{"compound": "Ni2Pt", "space_group": "C2/m", "system": "(010) facet, 7.3 Å slab", "method": "PET-OMat-S (machine-learned potential)", "surface energy [J m-2]": 2.18}
{"compound": "RhIr", "space_group": "Pmmn", "system": "(110) facet, 8.8 Å slab", "method": "HSE06", "remark": "doubtful: it includes the strain energy of another functional's geometry", "surface energy [J m-2]": 2.57}
{"compound": "BeHg3Te4", "space_group": "I-42m", "system": "(100) surface, 6.3 Å film", "method": "r²SCAN", "surface energy [J m-2]": 0.40}
{"compound": "AlInBP3", "space_group": "Pmn2_1", "system": "(100) facet, 11.1 Å slab", "method": "PBEsol", "surface energy [J m-2]": 0.64}
{"compound": "Al2In3P4As", "space_group": "C2", "system": "(100) facet, 4.5 Å slab", "method": "r²SCAN", "surface energy [J m-2]": 1.10}
{"compound": "ZrNb2Mo2", "space_group": "Cmcm", "system": "(001) surface, 9.3 Å film", "method": "LDA", "remark": "doubtful: it includes the strain energy of another functional's geometry", "surface energy [J m-2]": 2.54}
{"compound": "BaAgF6", "space_group": "C2/m", "system": "(010) surface, 7.7 Å film", "method": "r2SCAN+D3(BJ)", "surface energy [J m-2]": 0.30}
{"compound": "L12 Pd3Fe", "system": "(311) facet, 3.5 Å slab", "method": "PBEsol+SOC", "remark": "doubtful: it includes the strain energy of another functional's geometry", "surface energy [J m-2]": 2.04}